Computed values

| Formula | Space group | Theory | Volume [Å³ per atom] |
|---|---|---|---|
| CuAgIn2Sb2S8 | Imm2 | PET-OMat-S (machine-learned potential) | 22.8 |
| Hf₂MnIr₂NiAl₂ | P4̄m2 | DFT-PBEsol | 14.5 |
| Nb₄Ga₂BC | P3̄1m | DFT (r2SCAN) | 14.8 |
| Ti₃Nb₂Al₂ | R3̄m | GAM | 16.9 |
| SnGe4Se2Te3 | R3m | hybrid DFT (HSE06) | 26.7 |
| TaWN₂ | Pc | DFT-PBEsol | 10.3 |
| BaSr₂Nb₂O₈ | R3m | SevenNet-l3i5+D3(BJ) (machine-learned potential) | 16.6 |
| YIr₃AlB | P6₃/mmc | hybrid DFT (HSE06) | 15.1 |
| Ni₄CuRhAl₈ | Cmmm | DFT-PBEsol | 13.6 |
| TiTaAlN | P6̄m2 | MACE-MPA-0 (machine-learned potential) | 13.5 |
| Ag3SF2 | Immm | DFT-PBEsol | 15.6 |
| PtF₃ (platinum trifluoride) | P321 | DFT-PBEsol | 15.7 |